the gas-phase dissociation NiCl2(NCMe) → NiCl(NCMe) + Cl (NCMe: acetonitrile) was studied in PBE0-D3(BJ)//ωB97X-D3(BJ) (remark: not checked against measurements), where its bond dissociation energy at 0 K equals 3.00 eV.